First-principles data

Crystal & System & Functional & Remark & Result \\
\hline
Σ9(114)[1-10] symmetric tilt GB in fcc Al & - & PBEsol + Landauer transport & the same calculation in r2SCAN missed its lab check & specific resistance 0.287 fΩ m²; mean electron reflection probability 30.5 %; Landauer conductance per area 1.061 ×10¹⁵ S/m² \\
asymmetric Σ75 (3 -4 0)/(2 -11 10) coincidence site lattice boundary of 52.2° misorientation in CsCl-type RhAl with Al substituted for Rh & minimum-energy configuration among those tested, 1.5 antisite atoms/nm² & PBEsol + Landauer transport & the same calculation in r2SCAN missed its lab check on pure metals' clean boundaries; a lower structure may exist & specific resistance 4.00 fΩ m²; mean electron reflection probability (incident from the (3 -4 0) grain) 63.2 %; mean electron reflection probability (incident from the (2 -11 10) grain) 63.0 %; Landauer conductance per area 0.1579 ×10¹⁵ S/m² \\
fcc-Ir(111)/rs-TiN(001)/fcc-Ir(111) with a 2-atomic-layer TiN film & stack listed bottom to top, 16:11:16 surface unit cells, maximum strain 2.4%, twist between close-packed rows of successive crystals 4° then 4°, leads twinned & r2SCAN + Landauer transport & this method missed its lab check on sharp joins of pure metals; an idealized interface & specific resistance 2.40 fΩ m²; mean electron reflection probability 82.0 %; Landauer conductance per area 0.3418 ×10¹⁵ S/m² \\
Σ59 (7-13)[11-2] symmetric tilt grain boundary in fluorite CoSi2 & - & r2SCAN + Landauer transport & this method missed its lab check on pure metals' clean boundaries; a lower structure may exist & specific resistance 2.02 fΩ m²; mean electron reflection probability 61.7 %; Landauer conductance per area 0.3056 ×10¹⁵ S/m² \\